DFT results

Q: What does optB88-vdW give for Mo3Rh (Immm)?
A: The mean atomic volume is 15.6 A^3/atom.

Q: What does HSE give for ZrTa2Al4 (I4/mmm)?
A: The mean atomic volume is 17.4 A^3/atom.